DFT results

r²SCAN+rVV10 gives orthorhombic Ba$_{2}$CaB$_{2}$N$_{4}$ (space group Cmmm) a magnetic moment of 0.0 Bohr magnetons per atom.
r2SCAN gives Cs4Hf10Zr4C7O14 (space group R3) a magnetic moment of 0.0 Bohr magnetons per atom.
r2SCAN gives tetragonal La$_{2}$MoO$_{6}$ (space group I4$_{1}$/acd) a magnetic moment of 0.0 Bohr magnetons per atom.
r2SCAN gives orthorhombic ordered In$_{0.5}$Ga$_{1.5}$GeS (space group P222$_{1}$) a magnetic moment of 0.0 Bohr magnetons per atom.
r2SCAN predicts that Ta3VC4 (space group Pm-3m) has a magnetic moment of 0.0 Bohr magnetons per atom.
r²SCAN+U gives CuNi9O10 (space group P-1) (remark: the magnetic order is undecided) a magnetic moment of 0.1 Bohr magnetons per atom.
r2SCAN gives tetragonal Pd$_{9}$Zn$_{9}$Si$_{2}$ (space group I4mm) a magnetic moment of 0.0 Bohr magnetons per atom.
r²SCAN+rVV10 predicts that CoTe3 (space group P21/c) has a magnetic moment of 0.1 Bohr magnetons per atom.
r2SCAN gives Hf5Ta2C6O2 (space group P-3m1) a magnetic moment of 0.0 Bohr magnetons per atom.
r2SCAN gives rhombohedral Li$_{2}$Mg$_{2}$Hf$_{3}$N$_{6}$ (space group R$\bar{3}$m) a magnetic moment of 0.0 Bohr magnetons per atom.
r2SCAN gives trigonal Zr$_{7}$Sb$_{2}$N$_{6}$ (space group P$\bar{3}$m1) a magnetic moment of 0.0 Bohr magnetons per atom.
HSE06 gives monoclinic Si$_{3}$AsP$_{2}$ (space group C2/m) a magnetic moment of 0.0 Bohr magnetons per atom.